DFT results

When AlSnO3 (P-31m) is calculated with HSE06, the calculated band gap is 3.48 eV.
When ZnAlPO (Pca21) is calculated with PBEsol, the formation energy is -1.07 eV per atom.
We ran PET-OMat-S (machine-learned potential) on InGa6P5As2 (R3m) (-0.75% uniaxial strain along [11-20]) and found that its volume is 22.3 Å³ per atom.
We ran r2SCAN on La2RuCuZn4 (Amm2) and found that its formation energy is -0.33 eV per atom.
When skutterudite iridium triantimonide (-1.6% biaxial strain in the (111) plane) is calculated with sX-LDA (remark: doubtful: the gap is so narrow that the bands may be crossed or inverted), the calculated band gap is 0.03 eV.
We ran r2SCAN on Sn5Si2C (Cmm2) and found that its density of states within about 0.2 eV of the Fermi level is 0.331 states/eV per atom.
We ran HSE06 on NbCu2Pt (P4/mmm) and found that its density of states within about 0.2 eV of the Fermi level is 0.755 states/eV per atom and its mean Fermi velocity is 4.619 10⁵ m/s.
When LiCd2GaSe4 (I-4) is calculated with r2SCAN+rVV10 (remark: doubtful: it includes the strain energy of another functional's geometry), the formation energy is -0.87 eV per atom.
When Ti2ZrVGe2 (P-4m2) is calculated with r2SCAN, the lowest optical phonon at the zone centre (negative if imaginary) is 111.7 cm⁻¹.
When Al5As2Sb3 (I-4m2) (-1% biaxial strain in the (001) plane) is calculated with MS0, the energy relative to the unstrained cell is 1.766 meV/atom and the mean in-plane stress, positive in tension is -1.046 GPa.
We ran GW (G0W0@HSE06) on CdZnS2 (P-4m2) and found that its calculated smallest direct gap is 2.969 eV.
When SrPbCdO2Br2 (Cm) is calculated with optB88-vdW, the calculated smallest direct gap is 2.882 eV.
When Ti3ZnAl2 (P4/mmm) is calculated with OFR2, the density of states within about 0.4 eV of the Fermi level is 0.882 states/eV per atom.
We ran r2SCAN+rVV10 on Mn3Ga2Al (Cmmm) (+1.5% shear strain between [010] and [001]) and found that its density of states within about 0.2 eV of the Fermi level is 0.443 states/eV per atom, its spin polarisation near the Fermi level is -34.06 %, its largest spin moment on one atom is 2.968 μB, its energy relative to the unstrained cell is 0.929 meV/atom and its shear stress is 1.519 GPa.
We ran r2SCAN on Cd3PCl3 (Pm) and found that its formation energy is -0.91 eV per atom.
When CsK4CuO2Se (P4/mmm) (-1.5% uniaxial strain along [001]) is calculated with r2SCAN+D3(BJ)-ATM, the static dielectric constant is 7.7.
When BeCu2SnTe4 (I-4) (-1.6% uniaxial strain along [100]) is calculated with PBEsol, the energy relative to the unstrained cell is 0.964 meV/atom and the uniaxial stress, positive in tension is -0.718 GPa.
When V4InC2As (P-6m2) is calculated with r2SCAN-L, the formation energy is -0.50 eV per atom.
We ran PBEsol on Ca6HfSe5S3 (Fmm2) and found that its formation energy is -1.96 eV per atom.
When MoNiGe (P-6m2) is calculated with PBEsol (remark: without LO-TO splitting), the highest zone-center phonon frequency is 286 cm⁻¹.
When ZrAu (P4/mmm) is calculated with PBEsol, the volume is 19.0 Å³ per atom.
When Hg4At3Br5 (Cm) is calculated with TASK, the mean electron effective mass is 0.94 electron masses.
When cubic gallium mononitride (+1% biaxial strain in the (110) plane) is calculated with PBEsol, the energy relative to the unstrained cell is 2.429 meV/atom and the mean in-plane stress, positive in tension is 3.975 GPa.
We ran LDA on InSiTe3 (P-31m) (remark: doubtful: the gap is so narrow that the bands may be crossed or inverted) and found that its calculated smallest direct gap is 0.563 eV.
We ran r2SCAN on KNaLiVTe4 (I-4) (remark: doubtful) and found that its mean electronic relative permittivity is 7.378 and its long-wavelength refractive index (mean over directions) is 2.716.
We ran LMBJ on Al2GaAs3 (R3) and found that its hole mass (harmonic mean over directions) is 0.306 m_e.
We ran HISS on LaLuIr4B4N2 (Cmmm) (remark: doubtful: the cell and its end members may not have kept one structure) and found that its energy of mixing from LaIr2B2N and LuIr2B2N in the I4/mmm structure is 7.631 meV/atom.
We ran BEEF-vdW on V3Co4Zn (R-3m) (remark: doubtful: it includes the strain energy of another functional's geometry) and found that its formation energy is -0.11 eV per atom.
When BaSrPdAg (Amm2) (-1% biaxial strain in the (001) plane) is calculated with PET-OMat-S (machine-learned potential), the volume is 31.8 Å³ per atom.
We ran HSE06 on MnSbO2I (P21/m) (on the lattice of CdSbO2I) (remark: without LO-TO splitting) and found that its highest zone-center phonon frequency is 548 cm⁻¹.
We ran HSEsol on ZnPt5P (P4/mmm) (remark: without LO-TO splitting) and found that its highest zone-center phonon frequency is 359 cm⁻¹.
We ran PBEsol on La2Ni4ZnGe3 (P-4m2) (on the lattice of La2Rh4ZnGe3) and found that its density of states within about 0.2 eV of the Fermi level is 0.738 states/eV per atom.